Calculated properties

Crystal & Symmetry & Case & Method & Remark & VBM depth below vacuum [eV] \\
\hline
Ca$_{2}$GeS$_{4}$(001) surface & Fddd, orthorhombic & 11.3 Å film & GGA-PBEsol & - & 6.1 \\
Li$_{2}$TlAsI$_{6}$(10$\bar{1}$0) surface & R$\bar{3}$, rhombohedral & 8.3 Å film & MS2 & - & 6.2 \\
ordered Mg$_{0.5}$Zn$_{0.5}$S$_{0.5}$Se$_{0.5}$(11$\bar{2}$0) surface & R3m, rhombohedral & 8.0 Å film & vdW-DF-cx & - & 6.1 \\
ZrNiCuAl & F-43m & (110) surface, 4.3 Å film & mTASK & - & 3.6 \\
TlOCl & Pmmn & sheet, 3 layers & HSEsol & - & 8.4 \\
YAlO$_{3}$ & - & slab cut parallel to the (010) plane, about 11 Å thick (on the ordered crystal's own axes), with S for the outermost O & LDA & - & 6.5 \\
MgLa2SnO6 & R-3 & (11-20) surface, 11.4 Å film & optB88-vdW & - & 6.1 \\
MgSnSi$_{2}$O$_{6}$ & R3, rhombohedral & 2D sheet, 2 layers & LDA & doubtful & 4.0 \\
CdO & Pm-3n & (111) surface, 3.6 Å film & HSE & - & 6.7 \\
RbTlAu$_{2}$I$_{4}$(010) surface & I222, orthorhombic & 8.5 Å film & r²SCAN & - & 5.9 \\
KNaZnO$_{2}$(001) surface & C2/c, monoclinic & 8.9 Å film & TASK & - & 3.3 \\
Sr$_{2}$TeBr$_{2}$(11$\bar{2}$0) surface & P$\bar{3}$m1, trigonal & 7.1 Å film & r²SCAN & - & 4.7 \\
Cd5S3Te2 & Imm2 & (100) surface, 4.3 Å film & r²SCAN & - & 6.0 \\
YScAl$_{2}$N$_{4}$(11$\bar{2}$0) surface & R3m, rhombohedral & 4.7 Å film & r²SCAN & - & 3.8 \\
BiInSe$_{3}$(010) surface & Pnma, orthorhombic & 8.2 Å film & GGA-PBEsol & - & 5.7 \\
ordered Al$_{0.5}$Ga$_{0.5}$N(11$\bar{2}$0) surface & P3m1, trigonal & 7.9 Å film & LDA & - & 6.0 \\